formula; system; theory; remark; Bader charge on O in the ground state [e]; Bader charge on O in the core-hole state, including the charge of the hole [e]; number of electrons gained by the adsorbate on core-hole formation from Bader analysis, which overestimates the charge transfer
α-cristobalite SiO2(101) slab terminated by 2.4 Me3SiO and 2.4 OH groups per nm² of surface; "O atom (in C2HF3O2; bonded to H and C) of reacted CF3COOH (turned into C3H4F3O2 (with CH3 from the slab, on Si)), adsorbed at an areal density of 0.61/nm²"; r2SCAN on r2SCAN+rVV10 geometries; "one of several forms of this termination; other products may be lower"; -1.21; -0.71; 0.25